We ran r2SCAN meta-GGA on Pt6Cu2Al (space group P42/mnm) and found that its mass density is 17.22 g/cm^3, its signed distance to the hull of all other phases (positive above) is 3 meV atom⁻¹, its atomisation energy per atom is 5.47 eV per atom and its DOS at EF is 0.50 per eV per atom.

We ran r2SCAN meta-GGA on Sn5Cu3Sr2 (space group Ibam) and found that its calculated E_gap is 0.00 eV.